First-principles data

## rock-salt PrN (Fm-3m)
r2SCAN+rVV10 results
crystal density: 7.32 g/cm³
signed distance to the hull of all other phases (positive above): -249 meV/atom
measured: density 7.46 g/cm³ (cubic, 298 K)

## Rb2CrO3 (Cmce)
DFT-HSE06 results
calculated min. direct gap: 3.30 eV

## Pb2SeS (R-3m)
DFT-r2SCAN results
E_f: -0.7 eV/atom

## La4HfN5 (C2/m)
DFT-r2SCAN results
transparency bandwidth above the lowest plasmon energy: 0.37 eV
hyperbolic window width ΔE: 0.00 eV
CIELAB chroma: 3
color coordinate L*: 54
redness (a*): -1
b* color value (+ yellow, − blue): -3

## Ca5Sn2As6 (Pbam)
r2SCAN+rVV10 results
net magnetization: 0.0 Bohr magnetons per atom

## Sr3TiO5 (I4/mcm), gap: own, wavelength: 589, thickness: 500
r2SCAN with independent particles and r2SCAN's gap results
polarization anisotropy of the absorption onset: 0.11 eV
linear absorption coefficient at a wavelength of 589 nm: 0.00 per μm
photovoltaic efficiency limit for an absorber thickness of 500 nm: 0.4 %
high-frequency dielectric constant ε∞ in the independent-particle approximation: 3.89
Vd: 24.6

## Cu2ZnGeTe2S2 (P1)
DFT-HSE06 results
calculated electronic band gap: 1.3 eV

## CdI2-type TiTe2
the bands' velocities (r2SCAN, with PBEsol's spin-orbit correction) results
plasma frequency ωp (r²SCAN, with any spin-orbit correction): 2.25 eV

## Sc2RhAl (P4/mmm), (102) surface
DFT-r2SCAN results
specific surface energy: 1.4 J m-2

## weberite-type La3TaO7 (Cmcm)
DFT-HSE06 results
calculated electronic band gap: 5.1 eV
measured: band gap 4.6 eV (orthorhombic weberite)

## Ba3Zn2Sb4 (C2/m)
r2SCAN+rVV10 results
calculated electronic band gap: 0.0 eV

## CsAlCl4 (Pnma)
DFT-HSE06 results
calculated electronic band gap: 7.0 eV

## Rb2Ag3In (Pmma)
r2SCAN, from the Fermi surface results
directionally averaged Drude plasma energy: 2.12 eV

## Th2SeI2 (R-3m)
PBEsol with the coupling to phonons results
γ: 7.81 mJ/(mol K²)

## CaLaCoNbO6 (Pc)
DFT-HSE06 results
calculated electronic band gap: 4.0 eV

## tetragonal YOF(101) (P4/nmm)
DFT-r2SCAN results
specific surface energy: 0.8 J m-2